Computed values

- YGeS [P4/nmm]: r²SCAN distance between nearest germanium atoms 2.66 Å, Y–S nearest-neighbor distance 2.76 Å
- K2Te4O9 [P2_1/c, monoclinic]: r²SCAN Te–O nearest-neighbor distance 1.83 Å, K–O nearest-neighbor distance 2.61 Å
- Rb3Cu2MnBr8 [P-3m1, trigonal]: r²SCAN+U+rVV10 Cu–Br nearest-neighbor distance 2.29 Å, Mn–Br nearest-neighbor distance 2.64 Å, Rb–Br nearest-neighbor distance 3.23 Å
- La4Pd12Al [Im-3m, cubic]: r²SCAN Pd–Al nearest-neighbor distance 2.47 Å, distance between nearest palladium atoms 2.82 Å, La–Pd nearest-neighbor distance 3.04 Å
- Pd9In2Sb [P4/mmm, tetragonal]: r²SCAN Pd–In nearest-neighbor distance 2.81 Å, distance between nearest palladium atoms 2.82 Å, Pd–Sb nearest-neighbor distance 2.82 Å
- BaCaReN3 [P63/mmc]: r²SCAN Re–N nearest-neighbor distance 1.79 Å, Ca–N nearest-neighbor distance 2.49 Å, Ba–N nearest-neighbor distance 3.12 Å
- Rb2PdBrCl3 [Amm2, orthorhombic]: r²SCAN+rVV10 Pd–Cl nearest-neighbor distance 2.32 Å, Pd–Br nearest-neighbor distance 2.44 Å, Rb–Cl nearest-neighbor distance 3.31 Å
- Cr3Mn5 [Cmmm, orthorhombic]: r²SCAN Cr–Mn nearest-neighbor distance 2.64 Å, distance between nearest manganese atoms 2.65 Å
- Na3La3UTe8 [R-3m, rhombohedral]: r²SCAN+rVV10 U–Te nearest-neighbor distance 3.10 Å, La–Te nearest-neighbor distance 3.22 Å, Na–Te nearest-neighbor distance 3.23 Å
- SrLa2Ga4 [Immm, orthorhombic]: r²SCAN distance between nearest gallium atoms 2.49 Å, La–Ga nearest-neighbor distance 3.22 Å, Sr–Ga nearest-neighbor distance 3.40 Å
- Sc2ReB6 [Pbam, orthorhombic]: r²SCAN distance between nearest boron atoms 1.73 Å, Re–B nearest-neighbor distance 2.29 Å, Sc–B nearest-neighbor distance 2.49 Å
- Mg2ZnSi2 [P-1]: r²SCAN distance between nearest silicon atoms 2.36 Å, Zn–Si nearest-neighbor distance 2.47 Å, Mg–Si nearest-neighbor distance 2.71 Å
- SmCdTl [P6_3/mmc, hexagonal]: r²SCAN Cd–Tl nearest-neighbor distance 2.85 Å, Sm–Cd nearest-neighbor distance 3.40 Å
- HfTiNb [C2/m, monoclinic]: r²SCAN distance between nearest niobium atoms 2.69 Å, distance between nearest titanium atoms 2.80 Å, Hf–Ti nearest-neighbor distance 2.98 Å
- MgPt4 [Imma, orthorhombic]: r²SCAN distance between nearest platinum atoms 2.60 Å, Mg–Pt nearest-neighbor distance 2.74 Å
- Ca2Cu7Zn [P-4m2, tetragonal]: r²SCAN distance between nearest copper atoms 2.36 Å, Cu–Zn nearest-neighbor distance 2.43 Å, Ca–Cu nearest-neighbor distance 3.06 Å
- Sr2GaSnN [P2_1/m, monoclinic]: r²SCAN+rVV10 Ga–N nearest-neighbor distance 1.87 Å, Sr–N nearest-neighbor distance 2.49 Å, Ga–Sn nearest-neighbor distance 2.61 Å
- Ba2OSe [Pmn2_1, orthorhombic]: r²SCAN+rVV10 Ba–O nearest-neighbor distance 2.53 Å, Ba–Se nearest-neighbor distance 3.21 Å
- BaAuSn2As [Cmcm, orthorhombic]: r²SCAN+rVV10 Sn–As nearest-neighbor distance 2.70 Å, Au–Sn nearest-neighbor distance 2.87 Å, Ba–As nearest-neighbor distance 3.24 Å
- Ti2Te2S [P2_1/m, monoclinic]: r²SCAN Ti–S nearest-neighbor distance 2.39 Å, Ti–Te nearest-neighbor distance 2.73 Å
- CoPd2Au [R-3m, rhombohedral]: r²SCAN Co–Pd nearest-neighbor distance 2.60 Å, distance between nearest gold atoms 2.76 Å
- C15H14BrNO [C2, monoclinic]: r²SCAN+rVV10 H–O nearest-neighbor distance 1.03 Å, C–H nearest-neighbor distance 1.08 Å, C–N nearest-neighbor distance 1.28 Å, C–O nearest-neighbor distance 1.33 Å, distance between nearest carbon atoms 1.38 Å, C–Br nearest-neighbor distance 1.90 Å
- C13H20BNO2 [P-1]: r²SCAN+rVV10 H–N nearest-neighbor distance 1.04 Å, C–H nearest-neighbor distance 1.08 Å, distance between nearest carbon atoms 1.39 Å, C–O nearest-neighbor distance 1.41 Å, B–O nearest-neighbor distance 1.46 Å
- Ba4In5 [P6_3/mmc, hexagonal]: r²SCAN distance between nearest indium atoms 3.05 Å, Ba–In nearest-neighbor distance 3.59 Å
- Sr2CaPd [Pnma, orthorhombic]: r²SCAN Ca–Pd nearest-neighbor distance 2.90 Å, Sr–Pd nearest-neighbor distance 3.19 Å
- Sr2RhPtIn4 [Amm2, orthorhombic]: r²SCAN Rh–In nearest-neighbor distance 2.77 Å, Pt–In nearest-neighbor distance 2.80 Å, Sr–Rh nearest-neighbor distance 3.02 Å, Sr–Pt nearest-neighbor distance 3.06 Å
- PrZn2 [Imma, orthorhombic]: r²SCAN distance between nearest zinc atoms 2.61 Å, Pr–Zn nearest-neighbor distance 3.11 Å
- TaIr5Al4 [P4/mmm, tetragonal]: r²SCAN Ir–Al nearest-neighbor distance 2.56 Å, Ta–Ir nearest-neighbor distance 2.82 Å
- La2Mg2In3 [Cmcm, orthorhombic]: r²SCAN distance between nearest indium atoms 2.78 Å, Mg–In nearest-neighbor distance 2.87 Å, La–In nearest-neighbor distance 3.40 Å
- MgInSnBi [P4mm]: r²SCAN+rVV10 Mg–Sn nearest-neighbor distance 3.13 Å, Mg–Bi nearest-neighbor distance 3.22 Å, In–Sn nearest-neighbor distance 3.35 Å
- CsLuCuTe3 [P2_1/m, monoclinic]: r²SCAN+rVV10 Cu–Te nearest-neighbor distance 2.60 Å, Lu–Te nearest-neighbor distance 2.98 Å, Cs–Te nearest-neighbor distance 3.78 Å
- KRhTe2 [R-3m, rhombohedral]: r²SCAN+rVV10 Rh–Te nearest-neighbor distance 2.69 Å, K–Te nearest-neighbor distance 3.45 Å